- TaAt4 (No. 12), substitutional sulfur on the astatine site (site 3 of 3), on 1 of 24 sublattice sites: r2SCAN+D3(BJ)-ATM substitution energy 0.11 eV
- HfSn3S8 (No. 6), substitutional indium on the tin site (site 2 of 3), on 1 of 6 sublattice sites: r2SCAN+rVV10 substitution energy 0.59 eV
- Ti2InN (No. 194), substitutional magnesium on the indium site, on 1 of 8 sublattice sites: HSE06 substitution energy 0.26 eV
- MoSi2-type Au2Al (No. 139), substitutional palladium on the aluminum site, on 1 of 9 sublattice sites: r2SCAN substitution energy 0.63 eV
- fluorite-type cobalt disilicide, substitutional antimony on the cobalt site, on 1 of 8 sublattice sites: PBEsol substitution energy 4.25 eV
- Ga2S2Te (No. 109), substitutional rhodium on the gallium site, on 1 of 16 sublattice sites: r2SCAN substitution energy 2.24 eV
- CsK2CoO2 (No. 139), substitutional barium on the cesium site, on 1 of 5 sublattice sites: PBEsol substitution energy 0.39 eV
- ZrTaIr2 (P4/mmm), Au substituting for Ir, 1 in 16: rMS-RPBEl (remark: doubtful: it includes the strain energy of another functional's geometry) substitution energy 0.93 eV
- AgInSn2 (No. 123), substitutional cadmium on the silver site, on 1 of 9 sublattice sites: HSE06 substitution energy 0.05 eV
- InSbSe2 (No. 166), substitutional phosphorus on the selenium site, on 1 of 14 sublattice sites: mBEEF (remark: doubtful: it includes the strain energy of another functional's geometry) substitution energy 0.85 eV
- CaF2 (Fm-3m), Cr substituting for Ca, 1 in 8: r2SCAN+rVV10 substitution energy 5.38 eV
- chalcopyrite silver aluminum sulfide, substitutional scandium on the silver site, on 1 of 8 sublattice sites: HSE06 substitution energy 0.08 eV